DFT results

When an O atom (bonded to 2 In and 1 Ga; 2.99 Å from the defect) at interstitial H (charge -1; as H on metal; nearest metals In at 1.9 Å, In at 1.9 Å, Zn at 2.9 Å, Ga at 3.1 Å and Zn at 3.7 Å) in amorphous InGaZnO4 (cooled at 270 K/ps) is calculated with LAK on r2SCAN geometries (remark: such values missed their lab check; a learned potential made the glass; usually not the lowest form at this charge), the oxygen-17 quadrupolar coupling C_Q is 5.15 MHz.